Calculated properties

crystal  symmetry  system  functional  outer atoms move out from slab middle (Sc) [Å]  outer atoms move out from slab middle (Ga) [Å]
tetragonal ScIr2Ga  P4/mmm, No. 123  (001)-oriented surface, terminated by half a plane of ScGa, with 2 Ir beneath  r2SCAN meta-GGA  -0.13  -0.52